compound & symmetry & system & functional & result \\
\hline
dinickel boride & C2/m, #12 & - & LDA & electronic DOS in a window of about ±0.2 eV centered on the Fermi energy 0.463 states/eV per atom \\
MoSbBi & I4/mmm & +1% biaxial strain in the (001) plane & r2SCAN+D3(BJ) & electronic DOS in a window of about ±0.2 eV centered on the Fermi energy 0.517 states/eV per atom; strain energy E$_{s}$ 1.601 meV/atom; mean in-plane stress σ$_{∥}$ (positive = tensile) 1.123 GPa \\
Zn$_{4}$S$_{2}$SeTe & C2/m, #12 & - & TM & electronic DOS in a window of about ±0.2 eV centered on the Fermi energy 0.127 states/eV per atom \\
Y$_{2}$CuZnAs$_{2}$O$_{2}$ & P-4m2, #115 & +1.6% biaxial strain in the (110) plane & r2SCAN+D3(BJ) & electronic DOS in a window of about ±0.2 eV centered on the Fermi energy 0.176 states/eV per atom; strain energy E$_{s}$ 4.163 meV/atom; mean in-plane stress σ$_{∥}$ (positive = tensile) 2.451 GPa \\